Computed values

* InAl2N3 in P-3m1, +1.6% uniaxial strain along [11-20]: DFT-r2SCAN theoretical E_gap 3.06 eV
* Ti2MoAlC2 in P63mc: r2SCAN+SOC atomic volume 12.4 Å³ per atom
* Ca3ZnO4 in I4/mmm: DFT (LDA) theoretical E_gap 2.58 eV
* MgPbBr4 in P2/m: M06-2X theoretical E_gap 6.06 eV
* C15 Laves phase BaPd2 in Fd-3m: DFT-r2SCAN lattice parameter a 8.013 Å, crystallographic density D_x 9.042 g/cm^3, average nearest-neighbour interatomic distance 2.996 Å; vs observed: a = 7.967 Å (C15)
* Ni5Au in P4/mmm: DFT-PBEsol net magnetization 0.48 μB/atom
* Sc2Au2CuZnAl2 in P-4m2: DFT-r2SCAN enthalpy of formation -0.60 eV/atom
* Pb4SbBiO in I4mm: DFT-r2SCAN enthalpy of formation -0.29 eV/atom